r2SCAN meta-GGA predicts that PtLuGe3 in I4mm has a V/N of 19.1 Å³/atom.
PET-OMat-S (machine-learned potential) gives PtNb in P4/mmm a V/N of 16.5 Å³/atom.
MACE-MPA-0 (machine-learned potential) gives L10 PtCr in P4/mmm a V/N of 14.4 Å³/atom.
r2SCAN meta-GGA gives BaScAl in I4/mmm a V/N of 33.0 Å³/atom.
PET-OMat-S (machine-learned potential) gives In6P3AsSb2 in P3m1 a V/N of 30.2 Å³/atom.
GGA-PBEsol predicts that ordered Cd0.625Hg0.375Se0.5Te0.5 in R3m has a V/N of 31.3 Å³/atom.
PET-OMat-S (machine-learned potential) gives Ca2SrSi in P4/mmm a V/N of 34.6 Å³/atom.
PET-OMat-S (machine-learned potential) predicts that CrZnF6 in R-3 has a V/N of 13.2 Å³/atom.